single Pt adatom on one-layer WS2 by r2SCAN+rVV10 → d_min(adatom–S) at the lowest-energy adsorption site 2.28 Å, z_ad − z_top(clean) at the lowest-energy site 1.22 Å, Bader charge q in the most favorable site 0.05 e, absolute Hirshfeld spin moment of the adatom at its most stable site 0.00 μ_B